rev-vdW-DF2 gives C in place of one Mo atom 4.0 Å below the stepped Mo(321) surface (C relaxes off the site) a height h of C above the top atoms of the bare surface of -2.90 Å, an off-site relaxation distance of carbon of 1.42 Å, a nearest C–Mo separation of 2.10 Å, a QTAIM charge of C of -1.19 e and a maximum displacement of the host atoms of 0.35 Å.
ωB97X-D3(BJ) gives gaseous IrOF3 (name: trifluorooxoiridium) a zero-point energy of 0.270 eV, a smallest harmonic wavenumber of 64 cm-1 and a highest harmonic vibrational frequency of 1135 cm-1.
r²SCAN+rVV10 predicts that a 3-atom Ir cluster on TiN(111), with a full layer of NH in the places of the next N (unreacted with the surface) (remark: this method missed its lab check; rests on an intact structure that is metastable against reacting with the surface; an idealized termination; the flat form isn't level) has an energy of the heaped or upright form less the flat-lying form of -1.33 eV.
ωB97M-V//r²SCAN+rVV10 predicts that HfCl4 adsorbed on AlN(0001) with OH on 3/4 of the top Al atoms and H2O on the remaining 1/4 (1.00 intact molecules per nm²) (remark: not checked against measurements; the slab has an unscreened polarization field; the surface is metastable, as it has a lower form; at best metastable, as a reacted form is lower in r2SCAN+rVV10; a bond of the surface opens) has an Ead (negative values indicate attraction to the surface) of -2.33 eV.
PBE0-D3(BJ)/SMD//B3LYP-D4 gives the cleavage of the Si–N bond of Si(NH2)2-NH in cyclic Si(NH2)2NH(SiH2NH), a cluster model for silicon nitride, by aqueous OH⁻ (3 extra explicit H2O, [etchant] = 1 M, associative pathway) (remark: this method missed its lab check; the change with temperature is unreliable; ωB97M-V's Si-N barriers are far below those from measured etch rates) a base-10 logarithm of the per-bond Eyring rate in s⁻¹ at 80 °C and an etchant concentration of 1 mol L⁻¹ of 2.8.
RPBE gives an isolated Ir adatom on Cu(110) under 3% biaxial compressive strain (remark: not checked against measurements; the adatom is metastable, as it's lower once it enters or rearranges the surface; the adatom is partly embedded, or the surface buckles under it) a lowest hopping diffusion barrier of 0.259 eV, a hopping diffusion barrier along the second easiest direction of 2.344 eV and an adatom–substrate atom exchange barrier of 0.031 eV.
harmonic transition-state theory on rev-vdW-DF2 predicts that the reaction CH3NHCCH2* → CH2CNHCH2* + H* on Rh(111) (remark: this method missed its lab check on barriers) has a base-10 logarithm of the forward reaction rate constant in s⁻¹ at 200 °C of 7.7, a base-10 logarithm of the forward reaction rate constant in s⁻¹ at 300 °C of 8.7, a base-10 logarithm of the forward reaction rate constant in s⁻¹ at 400 °C of 9.4 and a log10 of the site-normalized backward rate constant in s⁻¹ at unit coverages, 300 °C of 6.8.
r²SCAN + Landauer transport predicts that the Σ3 (112)[1-10] symmetric tilt grain boundary in CsCl-type RuAl (remark: this method missed its lab check on pure metals' clean boundaries) has a RA product of 0.655 fΩ m², a mean electron reflection probability of 47.2 % and a Landauer G/A of 0.7213 ×10¹⁵ S/m².
DFT-PBEsol gives O diffusing along the (10-12)[1-210] STGB of hcp Ru (remark: the same calculation in r2SCAN missed its lab check) a Q = E_f + Em along [1-210] (E_f = 0 if no defect must form) of 0.83 eV, a Q = E_f + Em along [10-1-1] (E_f = 0 if no defect must form) of 2.40 eV, a minimum activation energy over directions, referenced to bulk diffusion of -0.21 eV and an effective boundary activation energy with segregation, Qgb + E_seg, minus the bulk activation energy (lowest-Q direction) of -1.53 eV.
HSE06//r²SCAN+rVV10 gives the removal of one surface atom as CH(g) on H-covered diamond(100) at 7.9 H atoms/nm², starting from the clean (2×1) symmetric-dimer surface (simulation cell with a 1.01 nm² cross-section parallel to the surface) (remark: not checked against measurements; an upper bound; r2SCAN+rVV10's magnetism here may be an artefact) a removal energy at the easiest site found, with any ligands taken from the surface of 10.66 eV.
rev-vdW-DF2 predicts that the Ni(111) surface reaction H* + ZnCl* → HCl* + Zn* (remark: this method puts whole depositions too far uphill) has a ΔE_rxn (species adsorbed separately) of 1.46 eV.
r²SCAN+rVV10 predicts that a 5-layer stack of GaSe in AbbA BccB AbbA BccB AbbA stacking (sites lettered from the bottom, anions in capitals) (remark: not checked against measurements) has a change in average atomic-site electrostatic potential from layer 1 to layer 2 (numbered from the bottom up) of -11.2 mV, a number of electrons transferred per unit area from layer 1 to layer 2 above it of 0.61 ×10¹² cm⁻², a change in average atomic-site electrostatic potential from layer 2 to layer 3 (numbered from the bottom up) of 20.1 mV, a number of electrons transferred per unit area from layer 2 to layer 3 above it of -0.70 ×10¹² cm⁻², a change in average atomic-site electrostatic potential from layer 3 to layer 4 (numbered from the bottom up) of -20.1 mV and a number of electrons transferred per unit area from layer 3 to layer 4 above it of 0.70 ×10¹² cm⁻².
HSE06 on r²SCAN geometries predicts that an H atom (neighbours Ga at 1.61 Å (which has 3 O); nearest O at 2.63 and 2.90 Å) at an O vacancy holding one H (charge 0; as H on metal; the missing O was bonded to 1 In, 1 Ga and 2 Zn; nearest metals Ga at 1.8 Å, Zn at 2.3 Å, In at 2.5 Å, Zn at 2.5 Å and Ga at 3.4 Å) in amorphous In-Ga-Zn oxide (In:Ga:Zn = 1:1:2) (remark: a learned potential made the glass; this form is never the stable one in HSE06) has an integrated s spin density within the atom's PAW sphere of 0.010 electrons.
CCSD(T)//ωB97X-D3(BJ) predicts that the gas-phase dissociative ionization e⁻ + Al(acac) → Al⁺ + acac + 2 e⁻ (acac: acetylacetonato) (remark: not checked against measurements) has a thermochemical threshold at 0 K of 11.13 eV.
DFT (r2SCAN) predicts that an O vacancy in a stack of amorphous Al2O3 sandwiched between W(110) electrodes, with an excess of 6.2 O per nm² (site in the amorphous Al2O3 film with 4 Al bonds, 5.4 Å from the electrode's outermost plane at interface 1, 8.8×10¹³ cm⁻²) (remark: one site in one model) has a charge state q(EF = EF,electrode) of 2 e, a number of electrons transferred from the defect to the electrode (Bader) of 0.93 and a nearest Al-Al distance spanning the vacancy of 3.15 Å.
PBE0-D3(BJ)//ωB97X-D3(BJ) predicts that the gas-phase electron-impact dissociative ionization e + NFBr → NF⁺ + Br + 2e (remark: not checked against measurements) has a thermochemical threshold at 0 K of 13.92 eV.
HSE06 on r²SCAN geometries predicts that an O atom (bonded to 1 In and 3 Zn; 2.73 Å from the defect) at interstitial H (charge -1; as a hydroxyl; nearest metals Zn at 2.4 Å, Zn at 2.5 Å, Zn at 2.5 Å, Zn at 2.6 Å and Zn at 2.7 Å) in amorphous ternary oxide containing indium and zinc in a mole ratio of 1 to 5 (remark: such values missed their lab check; a learned potential made the glass; metals trap two of the electrons, and in HSE06 such forms are almost never as stable as charge +1; includes a lasting rearrangement of the glass) has a ¹⁷O quadrupole coupling C_Q (eQV_zz/h) of -1.32 MHz.
scalar-relativistic r²SCAN predicts that the Ne–Ca pair (neutral atoms, isolated) (spin treatment: unrestricted, state: lowest found) has a difference between the numbers of majority- and minority-spin electrons at 2.8 Å of 0.00, a difference between the numbers of majority- and minority-spin electrons at 3 Å of 0.00, a difference between the numbers of majority- and minority-spin electrons at 3.25 Å of 0.00 and a difference between the numbers of majority- and minority-spin electrons at 3.5 Å of 0.00.
r²SCAN+rVV10 predicts that zinc- and zirconium-codoped wurtzite AlN, with 16.7% and 16.7% of cation sites occupied, respectively ((0001) layer biaxially strained by 0%, one Al32Zn8Zr8N48 quasirandom cell, no configurational averaging) (remark: this method missed its lab check) has a kt² of 11.8 %.
r²SCAN+rVV10 gives 3-hexyne adsorbed on bare C54-TiSi2(001) (1.57 nm² cell) (remark: not checked against measurements; the adsorbed molecule has a nearly broken bond; the slab has a lower form) a molecular E_ads, negative for exothermic adsorption of -3.01 eV.
RPBE + defect scattering theory predicts that off-center N on Si's site in PdSi (Pnma) (remark: not checked against measurements) has a Δρ0,avg/c in the dilute limit of 34.8 μΩ cm per at.%.
DFT-PBEsol predicts that Cu4Sc3Ge4 (No. 71) (r2SCAN-optimized geometry with lattice parameters a < b < c) has a Sharvin conductance per unit area through the (111) plane of 0.296 ×10¹⁵ S/m².
transition-state theory on optB88-vdW//r²SCAN+rVV10 (no better than guessing on published processes) predicts that the initial uptake of HfCl4 after the inhibitor trimethoxy(propyl)silane (100 Pa; a full layer wherever it stays) on TiN(111) bearing a full monolayer of O on the next N sites, one third of them capped with H, vs. amorphous SiO2 at 4.1 OH/nm² (under 10 Pa of precursor) (remark: r2SCAN+rVV10 missed its lab check on sticking probabilities; first steps on ideal surfaces, not a film's selectivity; one patch of a glass that a learned potential made; the slab has a lower form; this approach missed its lab check on selectivity; uptake on oxidised TiN may be too high) has an orders of magnitude in uptake-rate ratio, oxidized TiN over SiO2, at 150 °C of -6.5, an orders of magnitude in uptake-rate ratio, oxidized TiN over SiO2, at 250 °C of 1.4 and an orders of magnitude in uptake-rate ratio, oxidized TiN over SiO2, at 350 °C of 1.1.
DFT (LDA) gives rock-salt AlN co-doped with 16.7 at.% Mg and 16.7 at.% Hf (cation basis) (zero pressure, one Al32Mg8Hf8N48 SQS) (remark: not checked against measurements) a unit-cell parameter a of 4.165 Å.
r²SCAN with HSE06 band edges predicts that Sr on Si's site in diamond cubic Si (Fd-3m) (remark: not converged with the cell's size; a charge may not be stable) has a charge-state transition level (2+/+) referenced to the VBM of 0.05 eV, a charge-state transition level (2+/+) under the CBM of 1.09 eV, a charge-state transition level (+/0) referenced to the VBM of 0.57 eV, a charge-state transition level (+/0) under the CBM of 0.57 eV, a charge-state transition level (0/-) referenced to the VBM of 0.81 eV and a charge-state transition level (0/-) under the CBM of 0.33 eV. Experimentally, Si (Fd-3m) has a defect level below the conduction band of 0.62 eV (for Sr, donor) and a defect level below the conduction band of 0.28 eV (for Sr, donor).
RPBE//rev-vdW-DF2 gives MoO2 adsorbate on Mo3Si(110), Si-terminated (remark: the same calculation in rev-vdW-DF2 missed its lab check on binding energies) a G_ads (harmonic), 10 Pa, 200 °C of -3.20 eV, a G_ads (harmonic), 10 Pa, 300 °C of -2.91 eV and a G_ads (harmonic), 10 Pa, 400 °C of -2.62 eV.
optB88-vdW//rev-vdW-DF2 predicts that dissociation of adsorbed CH3CH2CH2CH into CH3CH2CH2C* and H* on Al-terminated Al3Ti(110) (remark: the same calculation in rev-vdW-DF2 missed its lab check) has an activation barrier relative to the adsorbed reactant of 0.55 eV.
optB86b-vdW gives a 5-layer stack of WSe2 in AbA BcB CbC AcA CbC stacking (sites lettered from the bottom, anions in capitals) (remark: not checked against measurements) a change in average atomic-site electrostatic potential from layer 1 to layer 2 (numbered from the bottom up) of -40.3 mV, a change in average atomic-site electrostatic potential from layer 2 to layer 3 (numbered from the bottom up) of 0.0 mV, a change in average atomic-site electrostatic potential from layer 3 to layer 4 (numbered from the bottom up) of 48.6 mV and a change in average atomic-site electrostatic potential from layer 4 to layer 5 (numbered from the bottom up) of -57.2 mV.
HSE06 on r²SCAN geometries gives an O atom (bonded to 1 In, 2 Ga and 1 Zn at 1.87 to 2.28 Å) in non-crystalline InGaZnO4 formed by cooling at 3 kelvin per picosecond (quenched structure 8, no defects) (remark: such values missed their lab check; a learned potential made the glass) a ¹⁷O quadrupole coupling C_Q (eQV_zz/h) of 4.68 MHz.
r²SCAN-D4//ωB97X-D3(BJ) gives the gas-phase ion-pair formation e⁻ + InF3(C2H4) → InF3⁻ + C2H4⁺ + e⁻ (remark: not checked against measurements) a thermochemical threshold at 0 K of 8.41 eV.
ωB97X-D3(BJ) predicts that gaseous SiHClBr2⁺ (doublet, cation of: dibromochlorosilane) has a Hirshfeld charge on Si of 0.43 e, a Hirshfeld charge on H of 0.01 e, a Hirshfeld charge on Cl of 0.05 e, a Hirshfeld atomic charge of each Br of 0.26 e, a Hirshfeld spin population ρ_spin(Si) of 0.01 and a Hirshfeld spin population ρ_spin(H) of 0.00.
r²SCAN-D4//ωB97X-D3(BJ) predicts that the gas-phase dissociation IF → I + F (remark: not checked against measurements) has a ΔE_diss(0 K) of 2.69 eV.